Simulation summary

PBE+D3(BJ) predicts that a nanosheet of PdTa$_{2}$S$_{2}$Se$_{4}$ (space group Cm) (1 layer) has a ΔE$_{f}$ of -0.65 eV/atom.